Calculated properties

DFT-r2SCAN gives SnRbIO6 (space group P6_322) a density of 4.60 g/cm³, an energy above competing phases of 38 meV/atom and a cohesive energy of 3.63 eV/atom. DFT-r2SCAN gives Li5NCl2 (space group R-3m) a density of 1.84 g/cm³, an energy above competing phases of 0 meV/atom and a cohesive energy of 3.18 eV/atom.